## Ge₂MgTb₂ (space group P4/mbm)
DFT-r2SCAN results
cell volume per atom: 22 Å3/atom

## BCsK₂S₃ (space group Pmmn)
DFT-HSE06 results
calculated bandgap: 3.5 eV

## Al₂Co₃Ga₂ (space group R3̄m), (0001) face
DFT-r2SCAN results
E_ads(F) from r2SCAN: -0.943 eV

## Pd₆TlZr (space group P4/mmm), (113) face
DFT-r2SCAN results
γ_surf: 1.5 J m-2

## FeAl31O48 (space group R3)
DFT-r2SCAN results
remark: the magnetic order is undecided
maximum local moment m_max: 3.86 Bohr magnetons
magnetisation μ_0M: 0.09 T
energy change from FM to the most stable non-FM ordering: 0.0 meV per magnetic atom

## MoO₁₂Y₆ (space group R3̄)
r²SCAN+rVV10 results
density: 5.37 g/cc
energy above the convex hull of competing phases: -5 meV atom⁻¹
energy of cohesion: 7.10 eV atom⁻¹

## ordered Cd₀.₅Zn₀.₅GeP₂ (space group I4̄)
a fit to the RPA's screening (on r²SCAN's bands) results
range-separation parameter μ: 1.24 Å⁻¹

## As₃Pd₅Sr₂ (space group Ibam)
DFT-r2SCAN results
density: 7.74 g/cc
energy above the convex hull of competing phases: 50 meV atom⁻¹
energy of cohesion: 4.05 eV atom⁻¹
density of states at the Fermi energy: 0.58 per eV per atom